Computed values

## amorphous In-Ga-Zn oxide (In:Ga:Zn = 1:1:2), Ga atom (with a share of the trapped electrons; neighbours O at 1.84, 1.86 and 1.90 Å; nearest metal Zn at 2.55 Å; 1.73 Å from the defect) at an O vacancy (charge 0; the missing O was bonded to 1 In, 1 Ga and 2 Zn; nearest metals Ga at 1.7 Å, Zn at 1.7 Å, In at 1.8 Å, Zn at 2.3 Å and In at 3.4 Å)
HSE06 ΔSCF on r²SCAN geometries results
remark: not checked against measurements; a learned potential made the glass
core-electron binding energy shift ΔCEBE of Ga 2p from the Ga mean in the defect-free film: -0.62 eV

## 4H-SiC(0001), with one H on each top Si atom, after replacing 9.2 H per nm² by F, 0.98 nm² slab cell
r²SCAN+rVV10 results
remark: a rebuilt layer, which a real surface needn't reach; on the hexagonally stacked one of this polytype's two terraces
mean net atomic charge (Bader) before modification, surface Si that gains 1 added F neighbors: 2.87 e
mean net atomic charge (Bader) after modification, surface Si with 1 added F neighbors: 3.04 e
mean Si–C back-bond length before modification, for back bonds that stay intact, surface Si bonded to 1 of the added F: 1.879 Å
average length of the unbroken Si–C back bonds after surface modification, for surface Si atoms with 1 added F attached: 1.870 Å

## HfZrO4 (P21), Gd on Zr's site, an ordered alloy
r²SCAN with HSE06 band edges + a polaron self-interaction correction results
remark: a charge may not be stable; this method missed its lab check on levels
E_ZPL (electron capture, initial charge 0): 4.94 eV
Franck–Condon shift for electron capture at charge 0: 1.05 eV
⟨ħω⟩ (e⁻ capture, initial q = 0): 51 meV
lower bound on the HR factor for electron capture at charge 0: 20.6
classical energy barrier to non-radiative electron capture by the defect in charge state 0: 3.60 eV
luminescence band width at 300 K for capture of an electron by the defect with charge 0: 0.63 eV

## heavily yttrium-doped ZnO (P63mc, 2.78% of the zinc replaced, 1.2×10²¹ dopant atoms/cm³), neutral dopants on a regular lattice, r2SCAN cell of the dopant-free crystal, SOC off
r2SCAN meta-GGA results
remark: the same calculation in HSE06 missed its lab check
band-filling shift of the absorption edge for as many electrons in the rigid bands of the dopant-free host: 1.353 eV
optical mass for the same number of electrons added to the frozen bands of the undoped host: 0.470 m₀
unscreened intraband plasma energy ħω_p of the dopant-free host with the Fermi level rigidly shifted to the same electron density: 1.86 eV

## a-Si₃N₄ with an areal density of 4.3 per nm² for NH₂ and 4.3 per nm² for NH, reaction N-H* + HfCpCl3 → N-Hf(C5H5)Cl2* + HCl (HfCpCl3 = trichloro(cyclopentadienyl)hafnium) at a full inhibitor layer of acetylacetone (enol) (bound by Hacac + NH2* → C5H7O2* + NH3; 3.4 per nm²), in-plane cell area 1.16 nm²
rev-vdW-DF2//r²SCAN+rVV10 results
remark: not checked against measurements; from a constrained structure, not a true saddle; its edge-sharing tetrahedra may be unusually reactive; one patch of a glass that a learned potential made; the slab has a lower form
E_TS relative to the separated reactants: 5.10 eV
activation energy from the adsorbed state: 6.10 eV
change in transition-state energy due to the inhibitor (inhibited − uninhibited, most favorable site on each): 5.60 eV

## bare Si(100) slab with p(2×2) dimer buckling, C atom (bonded to O and Co; one of 2 alike) of intact adsorbed CoCp(CO)2, surface coverage 0.85 nm⁻²
r²SCAN on r²SCAN+rVV10 geometries results
remark: partly dissociated, with a bond stretched by over 18%; less sure, as electrons probably drifted into a level that the hole pulls down
C Bader charge (core-hole state, incl. hole charge): 0.36 e
Bader electrons gained by the adsorbate upon core-hole creation (overestimates the charge transfer): 0.41

## amorphous InGaZnO4 of low density (4.75 g/cm³), O atom (bonded to 3 In at 2.05 to 2.12 Å), defect-free, quenched sample 8
HSE06 on r²SCAN geometries results
remark: such values missed their lab check; a learned potential made the glass
¹⁷O C_Q: 4.84 MHz

## H at an interstitial site in amorphous In-Ga-Zn oxide (In:Ga:Zn = 1:3:2 at. ratio), independent structural model 7 with 168 atoms
DD-PBE0 + transition-state theory with r²SCAN prefactors results
remark: a learned potential made the glass; the activation energy is too high, to judge by measurements
log₁₀ D_q (cm² s⁻¹), q = +1, at 100 °C: -16.3
log₁₀ D_q (cm² s⁻¹), q = +1, at 200 °C: -13.2
log₁₀ D_q (cm² s⁻¹), q = +1, at 300 °C: -11.3
log₁₀ D_q (cm² s⁻¹), q = +1, at 400 °C: -9.9

## reaction Mo(EtCp)* + O* → Mo(cyclo[C(CHCH3)CHCHCHCH])* + OH* on Mo(110)
optB88-vdW//rev-vdW-DF2 results
remark: the same calculation in rev-vdW-DF2 missed its lab check; the barrier may be too low, as DFT didn't follow the whole path
activation barrier from reactants adsorbed at infinite separation: 1.52 eV

## CCHCHC on O-precovered Ir(111) (3.9 O/nm²), slab cell with a surface area of 1.03 nm²
rev-vdW-DF2 results
net Bader charge of the adsorbate: -0.64 e
change in work function due to adsorption: -0.63 eV
upper end of the adsorbate's harmonic vibrational spectrum: 3081 cm⁻¹

## the gas-phase dissociative electron attachment e⁻ + PH2(OSiMe3) → PH(OSiMe3)⁻ + H
CCSD(T)//ωB97X-D3(BJ) results
remark: not checked against measurements
thermochemical threshold at 0 K: 2.31 eV

## zinc-blende InAs (F-43m), Mo on In's site
DD-RSH-CAM results
remark: a further charge may be stable; this method missed its lab check
upper limit of the stable charge-state range: 1 e
lowest stable charge state: 0.00 e

## amorphous SiO2 with 4.1 OH per nm², S atom (in a molecule with no bond to the surface; bonded to H and C; accepting an H bond from O, donating an H bond to O) of intact adsorbed PhSH, coverage 0.69 per nm²
r²SCAN ΔSCF on r²SCAN+rVV10 geometries results
remark: its lab check passed, but had no case like this; one small patch, and a learned potential made the glass; the surface is metastable, as it has a lower form
S 2p3/2 core ionization energy (relative to the vacuum level of the surface with no adsorbate, calibrated using one experimental peak): 169.08 eV

## defect complex of an oxygen vacancy and an added hydrogen atom near the a-Al₂O₃/a-SiO₂ heterointerface, 0.6 angstroms inside the Al₂O₃ (amorphous) from interface 1
TASK results
remark: one site in one model; the glass itself may hold the carrier; the passivant doesn't stay bonded at the defect; includes a wider rearrangement of the stack; an unsure charge correction; its depth differs with its charge; the same calculation in HSE06 missed its lab check
(+3/+1) charge transition level above the VBM of amorphous Al₂O₃: 0.61 eV

## amorphous indium gallium zinc oxide with an atomic ratio of In:Ga:Zn = 2:1:1, O atom (bonded to 2 In, 1 Ga and 1 Zn; 2.83 Å from the defect) at interstitial H (charge -1; as H on metal; nearest metals Zn at 1.6 Å, In at 1.8 Å, In at 3.2 Å, In at 3.4 Å and Ga at 3.5 Å)
HSE06 on r²SCAN geometries results
remark: such values missed their lab check; a learned potential made the glass; usually not the lowest form at this charge; includes a lasting rearrangement of the glass; the sign means little, as η is near 1
¹⁷O C_Q: -3.10 MHz

## Pd adatom on a free-standing 1H-WSe₂ monolayer with a V_Se2 column vacancy (top and bottom Se of the same column missing), adsorption site, 79-atom periodic sheet
r²SCAN+rVV10 results
absolute HOMO level on the vacuum scale, atom side: -5.25 eV
energy of the lowest unoccupied state referenced to the atom-side vacuum level: -3.90 eV

## gas-phase dissociative electron attachment e⁻ + BHMeCl → BHMe⁻ + Cl
CCSD(T)//ωB97X-D3(BJ) results
remark: not checked against measurements
thermochemical threshold at 0 K: 5.24 eV

## elementary step SiClN(C(CH₃)(NCH₃))(CH₃)* → SiCl* + Me-amd* over Si-terminated IrSi(011) in the b < a < c setting, Me-amd: N,N'-dimethylacetamidinate
RPBE//rev-vdW-DF2 results
remark: not checked against measurements
ΔE_rxn (species adsorbed separately): 0.18 eV

## Al-O bond scission in Al(OH)₂(H₂O)-OSi(OH)₃ (Al silicate cluster model) by H₂O₂ in water without O-O bond cleavage, alternative path (not the lowest found) with the incoming ligand adding to the metal first, 3 extra explicit waters, 1 M etchant
DLPNO-CCSD(T)/CBS//B3LYP-D4 plus ωB97M-V/SMD solvation results
remark: this method missed its lab check; the metal has fewer neighbors than in many solids, so may react far more easily than its film; the metal may hold too few waters; ωB97M-V's barriers on metals are below measured ones; forms with a further bridge, which can be much lower, were left out
overall free-energy barrier ΔG‡ (25 °C, largest climb from the reactants or any earlier minimum): 62.9 kJ/mol

## formation of [Ru(C₂H₄NO₂)(H₂O)₄]⁺ from [Ru(H₂O)₆]²⁺ and C₂H₄NO₂⁻ with release of 2 H₂O in aqueous solution, ligand, in any protonation state: glycinate
PBE0-D3(BJ)/SMD//B3LYP-D4 with 12 explicit outer waters results
remark: the same calculation in ωB97M-V/SMD missed its lab check; the method's mean absolute error on like measurements is 2.2 log units; a structure keeps a stray imaginary mode
log K for binding at 25 °C: 12.3

## the gas-phase dissociative electron attachment e⁻ + Fe(dmbd) → Fe⁻ + dmbd, dmbd: 2,3-dimethylbutadiene
PBE0-D3(BJ)//ωB97X-D3(BJ) results
remark: not checked against measurements
thermochemical threshold at 0 K: 0.87 eV

## CsCl-type OsTi, after r2SCAN structural relaxation
PBEsol + Boltzmann transport with a constant mean free path results
remark: the same calculation in r2SCAN missed its lab check
apparent carrier conc. n_Hall at 295 K (from magnitude of avg. R_H): 2.17 ×10²² cm⁻³
295 K Hall mobility per nm of MFP: 1.51 cm2/V·s

## B₆Ta₅ (Cmmm), DFT-r2SCAN optimised structure, a_0 < c_0 < b_0
HSE06 hybrid DFT results
ballistic-limit conductance per cross-sectional area, current crossing the (001) plane: 0.557 ×10¹⁵ S/m²
ballistic-limit conductance per cross-sectional area, current crossing the (100) plane: 0.597 ×10¹⁵ S/m²
ballistic-limit conductance per cross-sectional area, current crossing the (010) plane: 0.544 ×10¹⁵ S/m²
ballistic-limit conductance per cross-sectional area, current crossing the (110) plane: 0.598 ×10¹⁵ S/m²
ballistic-limit conductance per cross-sectional area, current crossing the (101) plane: 0.567 ×10¹⁵ S/m²
ballistic-limit conductance per cross-sectional area, current crossing the (011) plane: 0.556 ×10¹⁵ S/m²

## CH₂CH₂I/Ni(111) adsorption system
rev-vdW-DF2 results
remark: some starts fell apart, so it may be short-lived
d(C_ads–Ni_surf), shortest: 2.10 Å
longest C-H bond length in the adsorbate: 1.14 Å
C–C bond distance in the adsorbate: 1.51 Å
intramolecular C–I bond length of the adsorbed species: 2.24 Å

## clean cobalt (0001) surface, bis(cyclopentadienyl)cobalt adsorbed on a full inhibitor layer of bis(dimethylamino)dimethylsilane (bound by SiMe2(NMe2)2 → SiC6H17N2* + ½ H2; 0.7 per nm²), in-plane cell area 1.47 nm²
transition-state theory on r²SCAN+rVV10 results
remark: not checked against measurements; with estimated vibrations
Arrhenius E_a for molecular desorption at 250 °C: 0.90 eV
log10 of the attempt frequency for molecular desorption in s⁻¹ at 250 °C: 16.5
150 °C rate constant for desorption as the intact molecule, as log10(k/s⁻¹): 5.7
250 °C rate constant for desorption as the intact molecule, as log10(k/s⁻¹): 7.8
350 °C rate constant for desorption as the intact molecule, as log10(k/s⁻¹): 9.1

## clean Si(001)-2×1 with a single Sn atom at the nearest non-bonded equivalent surface site, reaction Si2H6(g) → Si2H5* + H* (dissociative adsorption) at the two atoms of one dimer (bare Si and bare Si), in-plane supercell area 2.36 nm²
transition-state theory on rev-vdW-DF2//r²SCAN+rVV10 results
remark: r2SCAN+rVV10 missed its lab check on barriers
log10 of the surface reaction rate constant in s⁻¹, starting from the adsorbed state, at 800 °C: 10.2
log10 of the surface reaction rate constant in s⁻¹, starting from the adsorbed state, at 1000 °C: 10.4

## dissociative electron ionisation of an isolated V(SiH₃)Cl₃ molecule giving neutral V(SiH₃)Cl₂, Cl⁺ and 2 outgoing electrons
PBE0-D3(BJ)//ωB97X-D3(BJ) results
remark: not checked against measurements
thermochemical threshold at 0 K: 16.39 eV

## OH-terminated amorphous Al₂O₃ (7.2 OH nm⁻²), reaction OH* + benzotriazole → C6H4N3* + H2O, 1.11 nm² periodic slab, gas held at 10 Pa
transition-state theory on ωB97M-V//r²SCAN+rVV10 results
remark: r2SCAN+rVV10 missed its lab check on sticking probabilities; a higher saddle may lie on the way; one patch of a glass that a learned potential made; other bonds change too; the slab has a lower form
log10(k_−1/s⁻¹) for the reverse step at 250 °C: 12.2
log10 of the reaction probability at 250 °C: 0.0

## amorphous Ga-Zn oxide (Ga:Zn = 2:1), O atom (bonded to 1 Ga and 3 Zn; 3.76 Å from the defect) at interstitial H (charge +1; as a hydroxyl; nearest metals Ga at 2.2 Å, Ga at 2.3 Å, Ga at 2.6 Å, Ga at 2.8 Å and Ga at 3.4 Å)
LAK on r²SCAN geometries results
remark: such values missed their lab check; a learned potential made the glass
¹⁷O C_Q: 3.67 MHz

## hydrogenated amorphous silicon carbonitride (SiCN:H) with 21% H (modelled as Si46N32C26H28), one Xe atom, at one cell's bottleneck, in a ring of 11 Si, 5 C and 6 N atoms, centred 1.83 Å from the nearest atom of the undisturbed glass, closest contact Xe to H 2.49 Å
r²SCAN+rVV10 results
remark: not checked against measurements; the glass is a bond-switching model
permeation barrier (highest point on the lowest-barrier path through the glass, relative to the free gas): 1.62 eV
ZPE-corrected minus uncorrected permeation barrier: 0.01 eV

## the aqueous equilibrium [WO2(OH)2(H2O)2] + C2H6O2 ⇌ [WO2(C2H5O2)(OH)(H2O)] + 2 H2O, ligand, in any protonation state: ethylene glycol
DLPNO-CCSD(T)/CBS//B3LYP-D4 plus ωB97M-V/SMD solvation with no outer waters results
remark: not checked against measurements, and ωB97M-V/SMD's mean absolute error on binding constants is 8.1 log units
logarithm of the equilibrium constant (log_10 K) at 25 °C: 3.9

## CH₃NH₂* on Si-terminated TiSi₂(021) (C49 phase, cell with a < c < b)
RPBE//rev-vdW-DF2 results
remark: the same calculation in rev-vdW-DF2 missed its lab check
E_ads (negative if bound): -0.52 eV
formation energy w.r.t. CH₄(g) + NH₃(g) + H₂(g): 0.64 eV